DFT results

WMo2Re (space group Fm-3m) / DFT-r2SCAN / density 15.06 g/cm3 / E$_{hull}$ (compound itself excluded from the hull) 53 meV/atom / atomisation energy per atom 6.65 eV/atom / density of states at the Fermi level 0.84 per eV per atom
monoclinic B2 Fe1 O12 P3 (space group C2), temperature: 300 / Boltzmann equation in the hybrid HSE06 / average phonon linewidth-to-frequency ratio at 300 K from the Boltzmann transport equation with HSE06 1.72 % / relative weight of the Wigner coherence term in κ$_{lat}$ at 300 K (BTE with the HSE06 hybrid functional) 9.11 %
orthorhombic Ga2 O5 Zn2 (space group Imm2), temperature: 300 / DFT-r2SCAN / lattice contribution to the thermal conductivity at 300 K, maximized over direction (Boltzmann equation, r2SCAN functional) 30.44 W/(m K) / average lattice thermal conductivity κ$_L$ at 300 K without isotope scattering (Boltzmann transport equation, r2SCAN) 17.27 W/(m K) / fractional four-phonon contribution to the inverse lifetime of heat-carrying phonons at 300 K from Boltzmann transport theory at the r2SCAN level 11.5 % / mean free path above which phonons carry half of the heat at 300 K (Boltzmann transport, r²SCAN) 66.2 nm / κ$_{ph}$,a (300 K, r2SCAN BTE) 30.44 W/(m K) / κ$_{lat}$,b (300 K, BTE, r2SCAN) 8.21 W/(m K)
cubic Ba1 F24 Ga3 K3 Mg8(211) slab (space group Pm$\bar{3}$m) / DFT-r2SCAN / γ$_{surf}$ 0.82 J m⁻²
monoclinic Fe1 Gd1 O6 Pb1 Ti1 (space group P2$_1$) / HSE06, on the structure from r²SCAN, of the electrons alone, at long wavelengths / optical birefringence from the HSE06 hybrid functional 0.044 / HSE06 refractive index 2.407
tetragonal Cs2 O1 (space group P4$_2$/mnm) / DFT-r2SCAN / formation energy per atom -1.04 eV/atom [observed: Cs2 O1 (hexagonal, R-3m): formation enthalpy -346 kJ/mol (298 K)]
SrCdO2 (space group Pnma) / DFT-r2SCAN / formation energy per atom -2.13 eV/atom
orthorhombic ordered BiOI$_{0.5}$Cl$_{0.5}$ (space group Pmma) / r²SCAN+rVV10 / layer exfoliation energy 12.9 meV/Å²
trigonal In1 O2 Y1 (space group P3m1), spin polarization neglected / DFT-r2SCAN / volume 17.4 Å^3/atom
orthorhombic Be1 F4 Li2 (space group Cmcm) / DFT-r2SCAN / compression modulus 64 GPa
monoclinic Re1 Zr8(010) slab (space group C2/m) / DFT-r2SCAN / vacuum work function 4.07 eV
rhombohedral C4 Ca1 Mg3 O12 (space group R32), temperature: 300 / DFT-r2SCAN / lattice contribution to the thermal conductivity at 300 K, maximized over direction (Boltzmann equation, r2SCAN functional) 3.10 W/(m K) / average lattice thermal conductivity κ$_L$ at 300 K without isotope scattering (Boltzmann transport equation, r2SCAN) 3.13 W/(m K) / fractional four-phonon contribution to the inverse lifetime of heat-carrying phonons at 300 K from Boltzmann transport theory at the r2SCAN level 39.0 % / mean free path above which phonons carry half of the heat at 300 K (Boltzmann transport, r²SCAN) 5.1 nm / κ$_{ph}$,a (300 K, r2SCAN BTE) 3.10 W/(m K) / κ$_{lat}$,b (300 K, BTE, r2SCAN) 3.10 W/(m K)
rhombohedral O3 Sc1 Tl1 (space group R3c) / DD-r²SCANH with spin-orbit coupling / calculated bandgap 2.91 eV
triclinic Cs5 Se6 V2 (space group P1) / DFT-HSE06 / calculated smallest direct band-gap energy E$_g$,dir 1.29 eV / calculated energy gap including spin-orbit interaction 1.24 eV
marcasite LiO$_2$ (space group Pnnm) / DFT-HSE06 / formation energy per atom -0.89 eV/atom
cubic Al1 Cr4 Na1 O8 (space group F$\bar{4}$3m) / r²SCAN+U / density 4.40 g/cm3 / E$_{hull}$ (compound itself excluded from the hull) 50 meV/atom
ZnS (space group Pa-3), (211) surface / DFT-r2SCAN / γ$_{surf}$ 0.52 J m⁻²
monoclinic Na1 Sb1 (space group P2$_1$/c) / r²SCAN+rVV10 / density 4.14 g/cm3 / atomisation energy per atom 2.40 eV/atom [observed: density 4.03 g/cm³ (monoclinic, calculated from crystal structure)]
tetragonal Be1 Ge2 Mg2 Ni1(112) slab (space group P$\bar{4}$m2), spin polarization neglected / DFT-r2SCAN / γ$_{surf}$ 1.09 J m⁻²
monoclinic Na1 O2 Sb1 (space group Cc) / r²SCAN+rVV10 / net magnetic moment μ 0.00 μ_B/atom
monoclinic Au2 Cd1 Cs2 P2 (space group C2/m) / r²SCANh / calculated bandgap 1.93 eV
triclinic ordered Cs$_2$Te$_{1.5}$S$_{1.5}$($\bar{2}$11) slab (space group P1) / r²SCAN+rVV10 / γ$_{surf}$ 0.31 J m⁻²
WMo2O6 (space group P321) / r²SCAN+U / volume 11.9 Å^3/atom
rhombohedral As1 Li3 Rh4 (space group R$\bar{3}$m) / DFT-r2SCAN / volume 12.5 Å^3/atom